Calculations on ordered Ga0.5Al0.5As0.5Sb0.5 (Pmm2, no. 25) with rVV10 yield a calculated band gap of 0.34 eV.
Calculations on ordered Hf0.75Ti0.25O2 (Immm, no. 71) with PBE0 yield a calculated band gap of 5.08 eV.
Calculations on a CuLaBaS3(010) slab (P2_1/m, no. 11) (slab thickness = 8.1 Å) with HSE06 yield a calculated band gap of 2.56 eV.
Calculations on Bi4AuPd (P2_1/c, no. 14) with HSE06 yield a calculated band gap of 0.00 eV.